With r2SCAN meta-GGA, we obtain for tetragonal AgF6PdRb2 in I4/mmm an electronic density of states near the Fermi level (within about 0.4 eV) of 0.310 states/eV per atom.